r2SCAN gives Rh3GdSe in No. 221 a density ρ of 9.36 g cm⁻³, a decomposition energy (negative if stable) of 622 meV/atom, an E_coh per atom of 4.82 eV per atom and a DOS at the Fermi level of 1.04 per eV per atom.
PBE gives Ga3IrTh2 in No. 51 (no spin) a density ρ of 10.92 g cm⁻³, an E_coh per atom of 5.30 eV per atom and a DOS at the Fermi level of 0.74 per eV per atom.